Calculated properties

## Ta2Nb4CN5 (space group No. 25), Hf substituting for Ta (HfTa) (next to 6 N), on 1 of 8 sublattice sites
PET-OMAD-S (machine-learned potential) results
substitution energy: -0.5 eV

## zinc-blende indium phosphide, Ir substituting for In (IrIn), on 1 of 16 sublattice sites
DFT (LDA) results
substitution energy: 1.7 eV

## Na2Al2SSe3 (space group C2), Br substituting for S, 1 in 6
rev-vdW-DF2 results
remark: doubtful: it includes the strain energy of another functional's geometry
substitution energy: 1.9 eV

## Heusler ScNi2Al, Cu substituting for Ni (CuNi), on 1 of 16 sublattice sites
PET-OMat-S (machine-learned potential) results
substitution energy: 0.5 eV

## SrMg2Rh (space group No. 63), Li substituting for Mg (LiMg), on 1 of 16 sublattice sites
hybrid DFT (HSE06) results
substitution energy: 0.4 eV

## silicon-III, substitutional Be (BeSi), on 1 of 64 sublattice sites
DFT-PBEsol results
substitution energy: 1.0 eV

## Ta4N5 (space group No. 87), B substituting for N (BN) (5-fold site), on 1 of 20 sublattice sites
hybrid DFT (HSE06) results
remark: doubtful: it includes the strain energy of another functional's geometry
substitution energy: 2.0 eV

## AsOF (space group No. 14), P substituting for As (PAs), on 1 of 8 sublattice sites
DFT (r2SCAN) results
remark: doubtful: it includes the strain energy of another functional's geometry
substitution energy: -0.9 eV

## cubic copper nitride, Ag substituting for Cu (AgCu), on 1 of 24 sublattice sites
DFT (r2SCAN) results
substitution energy: 0.8 eV

## La3RhAg2In3 (space group No. 157), Sn substituting for In (SnIn), on 1 of 9 sublattice sites
hybrid DFT (HSE06) results
substitution energy: -0.5 eV

## LiSrP (space group No. 187), Lu substituting for Sr (LuSr), on 1 of 8 sublattice sites
r2SCAN+rVV10 results
substitution energy: 0.7 eV

## Ta3AlC2 (space group P63/mmc), P substituting for C, 1 in 16
DFT (r2SCAN) results
substitution energy: 2.5 eV

## Ba2CuO3 (space group No. 71), Al substituting for Cu (AlCu), on 1 of 5 sublattice sites
r2SCAN+D4 results
substitution energy: -3.9 eV

## PdCu2In (space group P4/mmm), Co substituting for Cu, 1 in 16
GAM results
substitution energy: 0.7 eV

## CsYIn2Br6 (space group No. 146), S substituting for Br (SBr) (site 1 of 2), on 1 of 18 sublattice sites
WC results
remark: doubtful: it includes the strain energy of another functional's geometry
substitution energy: 1.5 eV

## MnP4 (space group Cc), As substituting for P (site 8 of 8), 1 in 32
r2SCAN+rVV10 results
substitution energy: 0.7 eV